Computed values

Calculations on 1T-hafnium(IV) selenide with r2SCAN+rVV10 (remark: without LO-TO splitting) yield a highest zone-center phonon frequency of 222 cm⁻¹.
In the lab, unstrained PbTiO3 (tetragonal, P4mm) shows a highest zone-centre phonon of 794 cm⁻¹ (single crystal, A1(LO3) mode, Raman). With PET-MAD-S 1.6 (machine-learned potential), we obtain for tetragonal lead(II) titanate (space group P4mm, no. 99) (+1.6% equibiaxial strain in (001), other strain components zero) (remark: without LO-TO splitting) a highest zone-center phonon frequency of 715 cm⁻¹.
With PBEsol, we obtain for a 2D sheet of gallium monoselenide (remark: without LO-TO splitting) a highest zone-center phonon frequency of 305 cm⁻¹.
With LDA, we obtain for ScGaAlInO$_{6}$ (space group R3, no. 146) (+1.5% strain along the [0001] axis, no transverse cell relaxation) (remark: without LO-TO splitting) a highest zone-center phonon frequency of 672 cm⁻¹.